r²SCAN predicts that barium iridium tantalum oxide (Ba2IrTaO6) (Fm-3m) has an E_f of -2.67 eV/atom.

r²SCAN predicts that the Mo-Pt-Cu compound MoPt9Cu2 (P4/mmm) has an E_f of -0.19 eV/atom.